Calculated properties

Formula; Functional; Log10 of the holes per cm³; Supersaturation [eV]
WSe2 grown at 1000 °C (anion share 0.75) with Nb at a doping level of 10^20.6 cm⁻³; HSE06 defect energies with mass action; 20.60; -0.230